DFT results

monoclinic HfO2 [#14], fluorine–lutetium defect pair (F_O–Lu_Hf), charge -1, spin 1/2, on the O site with 3 Hf at a mean 2.08 Å, about C1 symmetry, nucleus: Hf with 7 O at 2.05 to 2.24 Å, 3.38 Å from the atom with the most spin by PBEsol on HSE06 geometries (remark: hardly checked against measurements for such a metal; the orbital term is left out, and may be large; the isotropic part lacks core polarization) => ¹⁷⁷Hf Fermi contact hyperfine interaction 16.5 MHz, dipolar ¹⁷⁷Hf hyperfine coupling constant T (A∥ = a_iso + 2T) -1.17 MHz